compound  symmetry  system  method  magnetic moment [μB per atom]  lab value
LaFeO3 (lanthanum iron oxide)  R-3c, #167  under 12 GPa  WC  0.5  LaFeO3 (orthorhombic perovskite, Pnma) at ambient pressure: saturation moment per atom 0.0088 μB (single crystal, in a saturating field, weak ferromagnetic moment of canted antiferromagnet)